Simulation summary

Task: estimate the r2SCAN on HSE06 geometries result for Pt on Al's site in wurtzite AlN in P63mc (charge +1, spin 1, about C3v symmetry, nucleus: Al with 4 N at 1.88 to 1.90 Å, 5.39 Å from the atom with the most spin, mean of 3 alike) (remark: the isotropic part lacks core polarization).
Answer: ²⁷Al isotropic hyperfine coupling constant -0.39 MHz and ²⁷Al anisotropic hyperfine constant b (A∥ = a + 2b) 0.17 MHz